r²SCAN predicts that Pt_Ti at the TiN(001)/Si(001) interface (2D concentration of 1.35×10¹⁴ atoms per cm²) (remark: the contact is strongly strained; an idealized interface; this method failed its lab check) has an energy difference between the Ti-substitutional interface site and the main interface site (former minus latter) of 0.06 eV, an energy on the Ti site in the first atomic layer of TiN relative to the main interface site of 0.00 eV and a dopant energy on the Ti sublattice deep inside TiN, relative to the primary interface site of 4.39 eV. HSE predicts that interfacial gallium impurity on silicon lattice sites, Er3Si5(11-21) on Si(001) (2D concentration of 1.69×10¹⁴ atoms per cm²) (remark: an idealized interface; the same calculation in r2SCAN failed its lab check) has a segregation energy from bulk Si of -1.36 eV, an impurity segregation energy (interface minus bulk Er3Si5) of -0.18 eV and an E(impurity in Er3Si5) − E(impurity in Si) of -1.18 eV.